{"formula": "PdK₂S₂", "sg": "Cmc2₁", "xc": "r²SCAN+SOC", "me* [m_e]": 0.79}
{"formula": "Cu4Cd2Si2Te3S5", "sg": "Pm", "xc": "r2SCAN meta-GGA", "me* [m_e]": 0.18}